{"formula": "NbAu2", "sg": "P6/mmm, No. 191", "case": "palladium atom occupying a gold lattice site, 1 in 18", "xc": "HSE06", "substitution energy E_sub [eV]": -0.79}
{"formula": "Ti3Ir", "sg": "Immm", "case": "(010) surface, 4.4 Å film", "xc": "LDA", "workfunction [eV]": 3.82}
{"formula": "ordered Al1.25Ga0.75NP", "sg": "P1, No. 1", "xc": "PBEsol+D3(BJ)", "remark": "doubtful: it includes the strain energy of another functional's geometry", "energy relative to the composition-weighted average of Ga2NP and Al2NP in their Cm forms [meV/atom]": 36.33}
{"formula": "AgSn5", "sg": "Fmmm, No. 69", "case": "neutral tin antisite on the silver site, 24-atom cell", "xc": "PBEsol", "density of states within about 0.4 eV of the Fermi energy [states/eV per atom]": 0.469}
{"formula": "BaAgZn2", "sg": "R3m, No. 160", "case": "(11-20) surface plane, 9.0 Å film", "xc": "HSE06", "remark": "doubtful: it includes the strain energy of another functional's geometry", "surface energy per unit area [J/m2]": 0.65}
{"formula": "Pt4In", "sg": "I4/m, No. 87", "xc": "HISS", "theoretical VBM–CBM gap [eV]": 0.00}
{"formula": "MnGeO3", "sg": "Cmcm", "case": "neutral Ge-on-Mn antisite, 30-atom cell, from the pure elements", "xc": "r2SCAN", "remark": "not the ground state", "defect formation energy [eV]": 2.52}
{"formula": "V5Ru2Fe", "sg": "I4/mmm, No. 139", "case": "(100) surface plane, 8.3 Å film", "xc": "HISS", "remark": "doubtful: it includes the strain energy of another functional's geometry", "surface energy per unit area [J/m2]": 3.34}
{"formula": "WRuNiSi3", "sg": "R3m, No. 160", "xc": "PBEsol", "stiffness matrix element C33 [GPa]": 333.5, "stiffness matrix element C44 [GPa]": 47.71, "Hill-averaged Poisson ratio": 0.365, "polycrystalline P-wave velocity [km/s]": 5.812, "transverse sound velocity v_t of the polycrystalline aggregate [km/s]": 2.683, "elastic Debye temperature θ_D [K]": 368.4}
{"formula": "digallium pentatelluride", "sg": "I4/m, No. 87", "xc": "HSE06", "ΔE_f [eV/atom]": -0.31}
{"formula": "HfZr2Ti3N6", "sg": "P2/m, No. 10", "case": "neutral titanium-site vacancy (site 2 of 2), 24-atom cell", "xc": "r2SCAN", "average outward breathing displacement of the defect's nearest neighbours [Å]": 0.139, "max. displacement of host atoms [Å]": 0.144}
{"formula": "AcSCl", "sg": "F-43m, No. 216", "case": "(110) surface plane, 7.4 Å film", "xc": "r²SCAN+rVV10", "E_vac − E_CBM [eV]": 1.48}
{"formula": "ordered Zr0.4Ti0.6C", "sg": "Immm, No. 71", "case": "(001) surface plane, 7.9 Å film", "xc": "HSE06", "workfunction [eV]": 3.36}
{"formula": "IrCoCu2Al6", "sg": "P3m1", "case": "Mn substituting for Ir, 1 in 4", "xc": "r²SCAN+rVV10", "density of states within about 0.4 eV of the Fermi energy [states/eV per atom]": 0.352}
{"formula": "Sc12TiAl3", "sg": "P4/mmm, No. 123", "xc": "r²SCAN+SOC", "density of states within about 0.4 eV of the Fermi energy [states/eV per atom]": 1.273}
{"formula": "Ba3Sr3BiSb2Cl3", "sg": "Cm", "xc": "PBEsol", "cell volume per atom [Å^3/atom]": 36.0}
{"formula": "PbRuTeO6", "sg": "P312, No. 149", "case": "neutral lead self-interstitial, 27-atom cell", "xc": "PBEsol", "total magnetic moment per cell [Bohr magnetons]": 4, "largest on-site spin moment [Bohr magnetons]": 1.011}
{"formula": "dichlorodioxomolybdenum(VI)", "sg": "Cc, No. 9", "case": "2D sheet, 1 layer", "xc": "HISS", "electron effective mass [mₑ]": 0.86}
{"formula": "Fe3As", "sg": "P63/mmc", "case": "(10-10) surface, 4.3 Å film", "xc": "HSE03", "remark": "doubtful", "workfunction [eV]": 4.26}
{"formula": "PdNiCuIn2", "sg": "P3m1, No. 156", "xc": "PBEsol", "stiffness matrix element C33 [GPa]": 219.4, "stiffness matrix element C44 [GPa]": 23.46, "Hill-averaged Poisson ratio": 0.377, "polycrystalline P-wave velocity [km/s]": 4.236, "transverse sound velocity v_t of the polycrystalline aggregate [km/s]": 1.885, "elastic Debye temperature θ_D [K]": 248.3}
{"formula": "ordered W0.5Mo0.5S1.25Te0.75", "sg": "P3m1, No. 156", "case": "neutral tellurium-site vacancy (site 3 of 3), 48-atom cell", "xc": "HSE06", "theoretical largest gap near E_F [eV]": 0.286, "theoretical E_LUMO − E_HOMO [eV]": 0.286}
{"formula": "SrTiSn3", "sg": "P63/mmc, No. 194", "case": "(11-20) surface plane, 3.5 Å film", "xc": "HISS", "theoretical VBM–CBM gap [eV]": 0.00}
{"formula": "Ga2Si2O7", "sg": "P21/c, No. 14", "xc": "r2SCAN", "electron effective mass [mₑ]": 0.40}
{"formula": "Cd2HgSeTe2", "sg": "Cm, No. 8", "case": "(010) surface plane, 6.8 Å film", "xc": "N12-SX", "remark": "doubtful: it includes the strain energy of another functional's geometry", "surface energy per unit area [J/m2]": 0.21}